Within HSE06 with spin–orbit coupling, electrons as charge carriers in double perovskite La2MgSnO6 is found to have a Seebeck coefficient S at T = 300 K and doping concentration 1e+18 cm⁻³ of -412 μV K⁻¹, a Seebeck coefficient S at T = 300 K and doping concentration 1e+19 cm⁻³ of -220 μV K⁻¹ and a Seebeck coefficient S at T = 300 K and doping concentration 1e+20 cm⁻³ of -80 μV K⁻¹.
Within DFT (r2SCAN), TiO(IO3)2 [Cmc21] is found to have a n_a of 1.985, a n_b of 2.127 and a refractive index n_c (E ∥ c) of 2.296.
Within r2SCAN and r2SCAN+rVV10, minyulite (KAl2(PO4)2F·4H2O) is found to have a maximum polar-mode LO frequency ω_LO of 3444 1/cm.
Within DFT (r2SCAN), kesterite Ag2ZnSiSe4 (remark: without LO-TO splitting) is found to have a highest phonon wavenumber at q = 0 (without LO–TO splitting) of 395 1/cm.